Simulation summary

1. Mn3O5 (#2): r²SCAN+U shear modulus 66 GPa, Young's modulus 175 GPa